When amorphous Zr50Hf40La10 oxynitride with 44% N is calculated with r2SCAN+rVV10 (remark: a learned potential made the glass), the material density is 7.394 g/cc, the tensile modulus is 142 GPa, the average cation coordination number is 6.01, the mean bond length ⟨d⟩ is 2.193 angstrom and the E_form is -2.77 eV/atom.